With r²SCAN on HSE06 geometries, we obtain for a pair made of yttrium substituting for aluminum and a nitrogen monovacancy (Y$_{Al}$–V$_{N}$) in w-AlN (charge +2, spin 1/2, about Cs symmetry, nucleus: N with 4 Al at 1.82 to 1.91 Å, 1.82 Å from the atom with the most spin, mean of 2 alike) (remark: in a test radical the isotropic part was over 25% off the all-electron value) an isotropic ¹⁴N hfcc of 6.17 MHz and an axial part b of the ¹⁴N hyperfine interaction (A∥ = a$_{iso}$ + 2b) of 1.71 MHz.
With PBEsol on HSE06 geometries, we obtain for a pair made of carbon substituting for boron and magnesium substituting for boron (C$_{B}$–Mg$_{B}$) in zinc-blende BN (charge +1, spin 1/2, about Cs symmetry, nucleus: N with 3 B at 1.50 to 1.51 Å and 1 Mg at 1.83 Å, 3.02 Å from the atom with the most spin, mean of 2 alike) an isotropic ¹⁴N hfcc of 0.79 MHz, an axial part b of the ¹⁴N hyperfine interaction (A∥ = a$_{iso}$ + 2b) of 2.54 MHz, a ¹⁴N nuclear quadrupole coupling constant of -2.91 MHz and an atomic spin population (Voronoi partitioning) of 0.043 electrons.